According to rMS-RPBEl, Cu2AgInTiSe4 in P-42m (remark: doubtful: the cell and its end members may not have kept one structure) has an energy of mixing from Ag3InTiSe4 and Cu3InTiSe4 in the P-43m structure of -20.50 meV/atom.